ordered CdS₀.₂₅Se₀.₂₅Te₀.₅ (P4/mmm, no. 123) | SevenNet-l3i5 (machine-learned potential) | lowest zone-center optical phonon frequency (negative if imaginary): -77.10 cm^-1
rhombohedral K$_2$ClBr (R-3m), (0001) plane strained biaxially by +0.75% | DFT (PBE) | lowest zone-center optical phonon frequency (negative if imaginary): 77.92 cm^-1
TaWNbAsP2 (Cm) | MACE-MPA-0 (machine-learned potential) | lowest zone-center optical phonon frequency (negative if imaginary): 78.51 cm^-1
tetragonal ZrTaC$_2$ (P4/mmm) | DFT (PBEsol) | lowest zone-center optical phonon frequency (negative if imaginary): 195.5 cm^-1
rhombohedral Al$_5$Sb$_3$Bi$_2$ (R3m) | PET-OMat-S (machine-learned potential) | lowest zone-center optical phonon frequency (negative if imaginary): 30.86 cm^-1
tetragonal In$_2$PAs (P-4m2), +2.25% (001) biaxial strain, out-of-plane dimension fixed | DFT-LDA | lowest zone-center optical phonon frequency (negative if imaginary): 60.87 cm^-1
InGaN2 (P3m1), +1.5% uniaxial strain along [1-100] | PET-MAD-S 1.6 (machine-learned potential) | lowest zone-center optical phonon frequency (negative if imaginary): 111.4 cm^-1
monoclinic IrCo$_2$NiSi$_8$ (C2/m) | MACE-MPA-0 (machine-learned potential) | lowest zone-center optical phonon frequency (negative if imaginary): 80.44 cm^-1
rhombohedral Al$_2$PAs (R3m), (0001) plane strained biaxially by +1% | DFT (PBEsol) | lowest zone-center optical phonon frequency (negative if imaginary): 86.34 cm^-1 | average ε$_∞$: 8.963
rutile SnO2 (P42/mnm), +2% uniaxial strain along [001], other dimensions held | DFT (PBEsol) | lowest zone-center optical phonon frequency (negative if imaginary): 117.6 cm^-1
orthorhombic FeCoPtNi (Pmmm) | PET-OMat-S (machine-learned potential) | lowest zone-center optical phonon frequency (negative if imaginary): 129.4 cm^-1
LiGa3 (Pm-3m) | DFT-LDA | lowest zone-center optical phonon frequency (negative if imaginary): 98.00 cm^-1
V2CoAu (P4/mmm) | MACE-MPA-0 (machine-learned potential) | lowest zone-center optical phonon frequency (negative if imaginary): 98.28 cm^-1
LaScGaN3 (I4mm) | PET-OMAD-S (machine-learned potential) | lowest zone-center optical phonon frequency (negative if imaginary): -177.1 cm^-1
smithsonite (zinc carbonate) (R-3c) | r2SCAN+D3(BJ)-ATM | lowest zone-center optical phonon frequency (negative if imaginary): 154.9 cm^-1 | average ε$_∞$: 3.240 | n$_{avg}$ (long-wavelength limit, mean over directions): 1.800 | n$_e$ − n$_o$: -0.226; vs observed: refractive index 1.7, size of the birefringence 0.228 (smithsonite, at 589 nm)
rhombohedral Sn$_4$S$_4$SeTe$_3$ (R3m) | PET-MAD-S 1.6 (machine-learned potential) | lowest zone-center optical phonon frequency (negative if imaginary): 46.83 cm^-1
rutile-type beryllium fluoride (P4$_2$/mnm) | DFT (PBE) | lowest zone-center optical phonon frequency (negative if imaginary): -253.0 cm^-1 | average ε$_∞$: 2.274 | n$_{avg}$ (long-wavelength limit, mean over directions): 1.508 | n$_e$ − n$_o$: 0.013; vs observed: BeF2 (phase not stated): refractive index 1.328 (at 589 nm)
orthorhombic NaAuSe (Cmme) | SevenNet-l3i5 (machine-learned potential) | lowest zone-center optical phonon frequency (negative if imaginary): -81.86 cm^-1
monoclinic LN (LiNbO$_3$) (P2$_1$/c) | PET-MAD-S 1.6 (machine-learned potential) | lowest zone-center optical phonon frequency (negative if imaginary): 65.15 cm^-1
hexagonal close-packed aluminum, (0001) plane strained biaxially by +1% | rVV10 | lowest zone-center optical phonon frequency (negative if imaginary): 142.7 cm^-1
ZrSiO4 (F-43m) | MACE-MPA-0 (machine-learned potential) | lowest zone-center optical phonon frequency (negative if imaginary): 48.16 cm^-1
Al2TaNbO8 (P2) | MACE-MPA-0 (machine-learned potential) | lowest zone-center optical phonon frequency (negative if imaginary): 124.9 cm^-1
monoclinic SiGe (Cm) | DFT (PBE) | lowest zone-center optical phonon frequency (negative if imaginary): 88.70 cm^-1
SnRuBa₂O₆ (P4/mmm) | SevenNet-0 (machine-learned potential) (remark: not the ground state) | lowest zone-center optical phonon frequency (negative if imaginary): 81.87 cm^-1
BaSc2Si2O8 (P-3c1) | MACE-MPA-0 (machine-learned potential) | lowest zone-center optical phonon frequency (negative if imaginary): 35.20 cm^-1
tetragonal SrCd$_2$Ag (P4/mmm), at the lattice parameters of SrIn$_2$Ag | DFT (PBEsol) | lowest zone-center optical phonon frequency (negative if imaginary): 72.93 cm^-1
tetragonal Fe$_2$CoPd (P4/mmm), (001) plane strained biaxially by -3% | EAM (force field) | lowest zone-center optical phonon frequency (negative if imaginary): 118.0 cm^-1
ZnO (P42/mnm), +3% biaxial strain in the (001) plane | DFT (PBEsol) (remark: doubtful) | lowest zone-center optical phonon frequency (negative if imaginary): 62.54 cm^-1 | average ε$_∞$: 5.689 | n$_{avg}$ (long-wavelength limit, mean over directions): 2.385; vs observed: unstrained ZnO (wurtzite, P63mc): electronic permittivity 3.73 (300 K, square of refractive index), refractive index 2.029 (300 K, one of two principal indices)
orthorhombic RhCu$_3$ (Cmmm) | DFT (PBEsol) | lowest zone-center optical phonon frequency (negative if imaginary): 88.26 cm^-1
MgZnSe2 (R3m), +3% uniaxial strain along [0001], other dimensions held | DFT (PBEsol) | lowest zone-center optical phonon frequency (negative if imaginary): 55.00 cm^-1
orthorhombic HfZrTi$_2$N$_4$ (Pmmm), (010) plane strained biaxially by +0.8% | r2SCAN meta-GGA | lowest zone-center optical phonon frequency (negative if imaginary): 86.27 cm^-1
trigonal TaMoN$_2$ (P-3m1) | DFT (PBEsol) | lowest zone-center optical phonon frequency (negative if imaginary): 172.5 cm^-1